Au4Pd3 (Immm, orthorhombic) was studied in DFT-PBEsol, where its formation energy equals -0.09 eV/atom.